Computed values

orthorhombic TiPt3Cu2 [Cmmm, No. 65] | HSE | softest optical mode frequency at q = 0 (negative if unstable): 88.18 cm^-1
tetragonal Ti5WZn2 [I4/mmm, No. 139] | GGA-PBEsol | softest optical mode frequency at q = 0 (negative if unstable): 79.39 cm^-1
α-magnesium pyrovanadate | PET-OMAD-S (machine-learned potential) | softest optical mode frequency at q = 0 (negative if unstable): 110.6 cm^-1
monoclinic TlAuCdS2 [P2/c, No. 13] | r²SCAN | softest optical mode frequency at q = 0 (negative if unstable): 26.78 cm^-1
cubic copper(I) phosphate [P-43m, No. 215] | MACE-MPA-0 (machine-learned potential) | softest optical mode frequency at q = 0 (negative if unstable): -106.1 cm^-1
CoCu4Al2 [R-3m] | SevenNet-0 (machine-learned potential) | softest optical mode frequency at q = 0 (negative if unstable): 56.04 cm^-1
tetragonal ScVFe2C [P4/mmm, No. 123] | PET-OMat-S (machine-learned potential) | softest optical mode frequency at q = 0 (negative if unstable): 131.1 cm^-1
Y4Co2Sn5 [C2/m] | SevenNet-0 (machine-learned potential) | softest optical mode frequency at q = 0 (negative if unstable): 44.94 cm^-1
orthorhombic LaNiGaSi [Cmcm, No. 63] | r²SCAN | softest optical mode frequency at q = 0 (negative if unstable): 78.44 cm^-1
hexagonal KIrS2 [P6_3/mmc, No. 194] | GGA-PBEsol | softest optical mode frequency at q = 0 (negative if unstable): 39.05 cm^-1
rhombohedral Pb2Zn2S3Se [R3m, No. 160] | MACE-MPA-0+D3(BJ) (machine-learned potential) | softest optical mode frequency at q = 0 (negative if unstable): 39.18 cm^-1
C2N2Te4 [P21/c] | rVV10 | softest optical mode frequency at q = 0 (negative if unstable): 17.24 cm^-1
Nb2S5 [Pnma] | MACE-MPA-0 (machine-learned potential) | softest optical mode frequency at q = 0 (negative if unstable): -42.13 cm^-1
L12 TiAl3 [Pm-3m], -3% uniaxial strain along [110], other dimensions held | GGA-PBEsol | softest optical mode frequency at q = 0 (negative if unstable): 269.4 cm^-1
tetragonal Sc4Fe [I4/m, No. 87] | PET-OMat-S (machine-learned potential) | softest optical mode frequency at q = 0 (negative if unstable): 89.83 cm^-1
trigonal ordered Cs1.5K1.5Bi [P3m1, No. 156] | PET-OMAD-S (machine-learned potential) | softest optical mode frequency at q = 0 (negative if unstable): 23.28 cm^-1
Hf2MoAs6 [C222] | PET-OMAD-S (machine-learned potential) | softest optical mode frequency at q = 0 (negative if unstable): 46.13 cm^-1
AuSbO2 [R-3m] | SevenNet-l3i5 (machine-learned potential) | softest optical mode frequency at q = 0 (negative if unstable): -205.9 cm^-1
CoMn2NbO6 [P1] | GGA-PBEsol | softest optical mode frequency at q = 0 (negative if unstable): 130.2 cm^-1
cubic Cr7Ni [Im-3m, No. 229] | PET-OMat-S (machine-learned potential) | softest optical mode frequency at q = 0 (negative if unstable): 67.08 cm^-1
MgCdZn2Te4 [P3m1] | PET-OMat-S (machine-learned potential) | softest optical mode frequency at q = 0 (negative if unstable): 26.36 cm^-1
rhombohedral Mn2Co4AlSn [R-3m, No. 166] | GGA-PBEsol | softest optical mode frequency at q = 0 (negative if unstable): 134.6 cm^-1
orthorhombic KCNS, +3% uniaxial strain along [100] | GGA-PBEsol | softest optical mode frequency at q = 0 (negative if unstable): 59.15 cm^-1 | average ε_∞: 2.932 | n_∞ (orientational average): 1.712; vs lab value: unstrained KCNS (Pbcm): refractive index 1.66 (at 589 nm)
Co3Pt5 [P4/mmm] | EAM (force field) | softest optical mode frequency at q = 0 (negative if unstable): 49.13 cm^-1
In3B2PAs4 [Imm2] | MACE-MPA-0 (machine-learned potential) | softest optical mode frequency at q = 0 (negative if unstable): 25.44 cm^-1
rhombohedral Nb3Mo3SiGe [R3, No. 146] | GGA-PBEsol | softest optical mode frequency at q = 0 (negative if unstable): 152.4 cm^-1
monoclinic CaH4O2Br2 [C2/m, No. 12] | GGA-PBEsol | softest optical mode frequency at q = 0 (negative if unstable): 27.73 cm^-1 | average ε_∞: 2.549 | n_∞ (orientational average): 1.596
orthorhombic Pb2Si11C [Imm2, No. 44] | PET-OMat-S (machine-learned potential) | softest optical mode frequency at q = 0 (negative if unstable): 32.80 cm^-1
Sr3Rh7Cu2 [R-3m] | GGA-PBEsol | softest optical mode frequency at q = 0 (negative if unstable): 76.80 cm^-1
rhombohedral HgMg3STe3 [R3m, No. 160] | MACE-MPA-0 (machine-learned potential) | softest optical mode frequency at q = 0 (negative if unstable): 25.11 cm^-1
tetragonal RbAgC2 [P4_2/mmc, No. 131] | GGA-PBEsol | softest optical mode frequency at q = 0 (negative if unstable): 31.27 cm^-1 | photon energy at which the absorption coefficient reaches 10 μm⁻¹: 2.913 eV | reflectance (589 nm): 13.63 % | n(589 nm): 2.170 | optical constant k at λ = 589 nm: 0.000 | n(193 nm): 1.622
orthorhombic Pd3Ni5 [Cmmm, No. 65] | EAM (force field) | softest optical mode frequency at q = 0 (negative if unstable): 85.93 cm^-1